Calculated properties

With r²SCAN, we obtain for BaSi$_2$Zr$_4$ [P-1] an E$_{form}$ of -0.65 eV per atom. With r2SCAN+rVV10, we obtain for CoRh$_2$Te$_6$ [C2/m] an E$_{form}$ of -0.37 eV per atom.